DFT results

One impact of a neutral 25 eV Ar atom on (0001) face of α-quartz SiO₂ bearing 9.7 geminal Si–OH per nm², after 5.6 HCl per nm² were added (incident along the normal, on a line that passes 1.41 Å from Cl 2.6 Å above the top and 1.92 Å from H 2.7 Å above the top, slab at 0 K, at the moment of the greatest force on the projectile) was studied in r2SCAN+rVV10 on r2SCAN geometries (remark: not checked against measurements; one trajectory, not a mean), where its potential energy (relative to the slab at rest and the projectile far away) equals 5.71 eV.

Within DD-r2SCAN, C on O's site next to La on Hf's site in monoclinic HfO2 (space group P21/c) (on the O site with 3 Hf neighbours at a mean 2.08 Å, net spin 2 μB at charge +1 and 1 μB at charge 0, in a metastable form at charge 0) (remark: it has rearranged away from the named sites; one charge is never the lowest (negative U)) is found to have a mass-weighted displacement ΔQ between the charge states (+1/0) of 3.41 amu^½ Å and a largest displacement of an atom between the charge states (+1/0) of 0.17 Å.

the reaction Ru(CH2CHCH2)2(cod)* → Ru(CH2CHCH2)(cod)* + CH2CHCH2* on Ru(0001) precovered with 7.5 NH per nm² (1.59 nm² cell, cod: 1,5-cyclooctadiene) was studied in RPBE//rev-vdW-DF2 (remark: the layer has a lower arrangement that the search missed; it binds differently on the clean surface; the clean surface's value is doubtful), where its energy of the transition state less that on the clean surface, both relative to the gas equals 1.26 eV.

Within PBEsol on HSE06 geometries, substitutional platinum next to substitutional tin in diamond cubic silicon (space group Fd-3m) (charge +1, spin 1/2, about Cs symmetry, nucleus: Si with 3 Si at 2.33 to 2.36 Å and 1 Sn at 2.55 Å, 6.22 Å from the atom with the most spin) (remark: the isotropic part lacks core polarization) is found to have an isotropic ²⁹Si hyperfine coupling a of -8.41 MHz and an axial ²⁹Si hyperfine coupling b (A∥ = a + 2b) of -4.47 MHz.

Within RPBE//r2SCAN+rVV10, the reaction WF5* → WF4* + F* (further dissociation; following WF6 → WF5* + F*; the grafted W is bonded to three O of the surface) on bare (0001)-oriented α-Al₂O₃ substrate (1.37 nm² supercell) (remark: not checked against measurements; a lower path may exist; the starting surface has a lower form) is found to have an activation barrier of -0.04 eV, a reverse barrier of 0.66 eV and an overall barrier (largest rise from any state to a later one) of 0.00 eV.

One impact of a neutral 25 eV Xe atom on Mo(110)-(2×1)-O, 0.5 ML O in threefold hollow sites (along the normal, aimed 0.1 Å from the highest Mo atom, closest distance of the line 1.77 Å to O 1.1 Å above the top and 1.78 Å to O 1.1 Å above the top, with the slab at 0 K, depths taken from the host's highest atom, positive beneath, negative above) was studied in r2SCAN molecular dynamics (remark: one trajectory, not a mean), where its depth of the projectile (at 73.3 fs) equals -1.51 Å, its depth of the projectile (at 115.2 fs) equals -1.58 Å, its depth of the projectile (at 199.2 fs) equals -2.43 Å, its depth of the projectile (at 282.2 fs) equals -3.55 Å, its depth of the projectile (at 360.2 fs) equals -4.69 Å and its depth of the projectile (at 444.2 fs) equals -5.84 Å.

A vacancy of C next to interstitial H in 4H-SiC (space group P63mc) (on the hexagonal site of C, net spin 0 μB at charge +3 and 1 μB at charge +2, in a metastable form at charge +3) was studied in DD-r2SCAN (remark: one charge is never the lowest (negative U)), where its transition level above valence band (+3/+2) equals 0.93 eV and its transition level below conduction band (+3/+2) equals 2.57 eV.

Within hybrid DFT (HSE06), cobalt on the zirconium site in monoclinic zirconia (charge +1, spin 2, about C1 symmetry, nucleus: O with 1 Co at 1.92 Å and 2 Zr at 2.08 to 2.09 Å, 1.92 Å from the atom with the most spin) (remark: a lower, rearranged state exists; the ground state is unsure) is found to have an isotropic ¹⁷O hyperfine coupling a of -1.76 MHz, an axial ¹⁷O hyperfine coupling b (A∥ = a + 2b) of 5.43 MHz, a quadrupole coupling eQVzz/h of ¹⁷O of -7.67 MHz, a field-gradient asymmetry η of 0.31, a net spin on the atom (in its Voronoi cell) of -0.144 electrons and a net s spin on the atom (in its PAW sphere) of -0.001 electrons.